{"formula": "amorphous HfO2 with 6.7 OH per 100 Å² of surface", "case": "MoO2Cl2 adsorbed on a full inhibitor layer of bis(dimethylamino)dimethylsilane (bound by SiMe2(NMe2)2 + H* → SiC4H12N* + C2H7N; 1.7 per nm²), less one molecule per cell,, 1.19 nm² periodic slab, gas held at 10 Pa", "xc": "transition-state theory on r²SCAN+rVV10", "remark": "not checked against measurements; one patch of a glass that a learned potential made; with estimated vibrations", "log10(θ) at adsorption-desorption equilibrium for the intact molecule, 400 °C, reactions ignored": -2.7}
{"formula": "clean TiN(100) surface", "case": "H2O adsorbed on a full inhibitor layer of trimethoxy(propyl)silane (bound by Si(nPr)(OMe)3 → SiC5H13O2* + CH3O*; 1.7 per nm²), lateral cell area: 1.78 nm²", "xc": "RPBE//r²SCAN+rVV10", "remark": "r2SCAN+rVV10 missed its lab check on layers' densities and losses", "energy change on adsorption of the intact molecule (negative if bound) [eV]": -0.16}